## Al2 B5 N6 P1 (space group No. 160), +3% (0001) biaxial strain, out-of-plane dimension fixed
PBEsol results
remark: without LO-TO splitting
highest phonon wavenumber at q = 0 (without LO–TO splitting): 1151 cm-1

## O8 Sr6 Zr1 (space group No. 225), at p = 6 GPa
PBEsol results
remark: without LO-TO splitting
highest phonon wavenumber at q = 0 (without LO–TO splitting): 581 cm-1

## Sr2Mg2SiGe (space group P4mm), -2.25% uniaxial strain along [110], other dimensions held
optB88-vdW results
D(E) averaged from about 0.2 eV below to about 0.2 eV above E_F: 0.109 states/eV per atom
ΔE vs. the undeformed cell: 3.885 meV/atom
σ_uniaxial (tensile > 0): -2.110 GPa

## Sb1 Zn2 (space group No. 194), at the lattice parameters of Au2Sb
PBEsol results
D(E) averaged from about 0.2 eV below to about 0.2 eV above E_F: 0.417 states/eV per atom
Drude ħω_p (rms average over x, y and z): 7.974 eV
ω_p (basal plane): 7.136 eV
ω_p ∥ c: 9.429 eV
⟨ρλ⟩ (orientational average): 9.010 10⁻¹⁶ Ω m²
in-plane ρ_0 × λ (⊥ c): 11.14 10⁻¹⁶ Ω m²

## Cd3 Hg1 S4 Sn4 (space group No. 8)
PET-OMat-S (machine-learned potential) results
remark: doubtful: the cells may differ in a second way, such as a distortion that only some of them made, so their differences needn't come from the stated change
cell volume per atom: 26.4 Å³/atom

## Ba4CaTe5 (space group R-3m)
PBEsol results
cell volume per atom: 39.5 Å³/atom

## Ca1 Cu2 Si2 Sr1 (space group No. 99)
rev-vdW-DF2 results
D(E) averaged from about 0.2 eV below to about 0.2 eV above E_F: 0.483 states/eV per atom

## Au1 Pt1 Sr2 (space group No. 38)
r2SCAN results
cell volume per atom: 27.8 Å³/atom

## Se3 Sr4 Te1 (space group No. 166)
r2SCAN results
static k value: 10.6

## InB3N4 (space group P-43m)
GFN1-xTB (tight binding) results
calculated E_gap: 3.83 eV

## Mg1 Sc1 Zr4 (space group No. 65)
PBEsol results
cell volume per atom: 22.3 Å³/atom

## Ir1 Ti1 (space group No. 65)
HSE06 results
D(E) averaged from about 0.4 eV below to about 0.4 eV above E_F: 0.340 states/eV per atom

## Ca2PI (space group R-3m)
PET-OMAD-S (machine-learned potential) results
elastic stiffness coefficient c44: 19.06 GPa
Poisson's ratio from the Hill-averaged bulk and shear moduli: 0.240
longitudinal sound speed in the polycrystalline material: 4.233 km s⁻¹
transverse sound velocity v_t of the polycrystalline aggregate: 2.475 km s⁻¹
Θ_D (elastic): 267.4 K

## Ca1 Lu1 S1 Se1 (space group No. 160)
PBEsol results
lowest zone-centre optic mode frequency (negative when imaginary): 136.4 cm-1

## Ag2 Au2 Sr1 (space group No. 139)
PBEsol results
ΔE_f: -0.34 eV atom⁻¹

## Bi2 S1 Sb1 (space group No. 166)
optB88-vdW results
cell volume per atom: 29.6 Å³/atom

## Al2 As1 In3 Sb4 (space group No. 160), at the lattice parameters of In3Ga2AsSb4
r2SCAN results
remark: without LO-TO splitting
highest phonon wavenumber at q = 0 (without LO–TO splitting): 350 cm-1

## Cu4 Sn1 (space group No. 87), (001)-plane biaxial strain: +1.6%
r2SCAN results
lowest zone-centre optic mode frequency (negative when imaginary): 98.93 cm-1

## CsRbCa2AsSb (space group P4mm)
SevenNet-0+D3(BJ) (machine-learned potential) results
mixing energy relative to Cs2Ca2AsSb and Rb2Ca2AsSb in the P4mm structure: 4.139 meV/atom

## Ge1 La2 Rh3 (space group No. 166), -4.5% (0001) biaxial strain, out-of-plane dimension fixed
vdW-DF3-opt2 results
D(E) averaged from about 0.2 eV below to about 0.2 eV above E_F: 0.533 states/eV per atom
ΔE vs. the undeformed cell: 77.06 meV/atom
average in-plane stress (tensile positive): -16.26 GPa

## Ge2 Mo1 Ti3 (space group No. 164)
LDA results
calculated E_gap: 0.00 eV

## Pb6 S5 (space group No. 12)
r²SCAN+SOC results
D(E) averaged from about 0.4 eV below to about 0.4 eV above E_F: 0.316 states/eV per atom

## C5 Cr1 Si3 Ti1 (space group No. 156)
LAK results
remark: doubtful
hole effective mass m_h* harmonically averaged over directions: 1.121 m_e

## Sn4AsI3Br2 (space group C2/m)
PBEsol results
transverse sound velocity v_t of the polycrystalline aggregate: 1.441 km s⁻¹
Θ_D (elastic): 146.0 K

## Bi1 Sc3 Se4 Te2 (space group No. 8)
LDA results
ΔE_f: -1.26 eV atom⁻¹

## As3 Ga1 In4 P2 (space group No. 119)
r2SCAN results
lowest zone-centre optic mode frequency (negative when imaginary): 46.25 cm-1

## Mn6Al2GaSi3 (space group Immm)
PBEsol results
ΔE_f: -0.28 eV atom⁻¹

## PbGe2Si5 (space group Pmm2)
PBEsol results
Hill-averaged shear modulus G_H: 44.92 GPa
Hill-averaged Young's modulus: 111.9 GPa
Poisson's ratio from the Hill-averaged bulk and shear moduli: 0.246
longitudinal sound speed in the polycrystalline material: 5.438 km s⁻¹
transverse sound velocity v_t of the polycrystalline aggregate: 3.157 km s⁻¹
Θ_D (elastic): 368.4 K

## In2AlBN4 (space group I-4), +2% uniaxial strain along [110], other dimensions held
PBEsol results
ΔE vs. the undeformed cell: 4.449 meV/atom
σ_uniaxial (tensile > 0): 6.743 GPa

## Si7 Sn1 (space group No. 160)
revM06 results
calculated E_gap: 1.70 eV

## Nb7 Pt1 (space group No. 139), at the lattice parameters of V7Pt
MACE-MPA-0 (machine-learned potential) results
lowest zone-centre optic mode frequency (negative when imaginary): 158.2 cm-1

## Li3ClI2 (space group Imm2), -1.5% biaxial strain in the (001) plane
mTASK results
calculated E_gap: 7.56 eV